- free-standing Hf0.5Zr0.5O2 slab (parent phase: polar orthorhombic Pca21, orientation: (111), cation layers: 10), polar axis c, Hf and Zr in alternate planes, bare: r²SCAN+rVV10 (remark: not checked against measurements; includes the effect of the field from its faces' net charge) excess stress per surface in the direction of the 7.14 Å cell edge (positive values tensile) 1.56 N/m, half the slab's total excess 2D stress perpendicular to the 7.14 Å lattice vector (tensile positive) 2.20 N/m, unsigned excess shear stress τ per film face along the cell's 7.14 Å side 0.30 N/m